Within rev-vdW-DF2, *CHOH → *COH + *H over Ru(10-15) is found to have a C-H distance in the transition state (breaking bond) of 1.42 Å, a magnitude of the transition state's imaginary frequency (rigid slab) of 498 cm-1, a net Bader charge on the adsorbate in the transition state of -0.32 e and a zero-point correction to the forward barrier of -0.11 eV.